CaAg2SnSe4 [I-42m] was studied in mBJ, where its computed band gap equals 1.53 eV. Within HLE17, HgPbBaO2Cl2 [Cm] is found to have a hole mass (harmonic mean over directions) of 2.731 m_e. Within rev-vdW-DF2, V2Sn3SSe9 [P3m1] is found to have a formation energy of -0.43 eV/atom. AlAg2Ti [Fm-3m] was studied in AM05, where its formation energy equals -0.13 eV/atom. perovskite GaYO3 [Pnma] was studied in r²SCAN, where its electron effective mass equals 0.47 m_e. Within PBEsol, AlCd2CuTe4 [I-42m] is found to have an electron effective mass of 0.08 m_e. Within r²SCAN, Au7Ni3 [C2/m] is found to have a formation energy of 0.11 eV/atom. Within PBEsol+D3(BJ), C6H2B2Cl2Se4 [P-1] (remark: doubtful) is found to have an electron effective mass of 1.53 m_e.